GGA-PBE predicts that cubic AgRhSm2 [Fm-3m] has a crystal density of 9.11 g cm⁻³, an energy above the convex hull of competing phases of 31 meV/atom and a Fermi-level density of states of 0.72 per eV per atom.

rev-vdW-DF2 predicts that cubic MoSI [F-43m] has a crystal density of 6.09 g cm⁻³ and an energy above the convex hull of competing phases of -10 meV/atom.